{"formula": "Li2Pt5Al", "sg": "#71", "xc": "DFT-r2SCAN", "shear modulus [GPa]": 85, "Young's modulus [GPa]": 220}